At the r²SCAN+rVV10 level, the etch step I2(g) → I (on its neighbour I) + I (on the site's own Ge), with the surface's Ge-I parted (the first reaction of I2 near the Ge-Ge back bond of (*Ge)GeI3; once the site has reacted with 2 HI) on Ge(111) with one H on each top Ge atom (1.25 nm² cell) shows a zero-point correction to the activation barrier (from the adsorbed state) of -0.02 eV, a zero-point correction to the transition-state energy (relative to the separated reactants) of -0.02 eV, a zero-point correction to the adsorption energy before reaction of 0 eV and a zero-point correction to the reaction energy (from the separated reactants to the product) of 0.00 eV.

At the r²SCAN+rVV10 level, the reaction Zr(NEtMe)4 → Zr(NEtMe)3* + NEtMe* (dissociative adsorption) on bare Si(100), with buckled dimers (p(2×2)) (1.18 nm² cell) (remark: crowded by its periodic images; the saddle covers only a later part of the step) shows a zero-point correction to the activation barrier (from the adsorbed state) of 0.00 eV and a zero-point correction to the transition-state energy (relative to the separated reactants) of 0.05 eV.